PBE0-D3(BJ)//ωB97X-D3(BJ) gives the vapor-phase ligand metathesis of MoO2Br2 with SiH2Cl2 giving MoO2BrCl and SiH2BrCl (remark: not checked against measurements) a ΔH‡ (298 K, singlet path, vs. separated reactants) of 96.0 kJ mol⁻¹.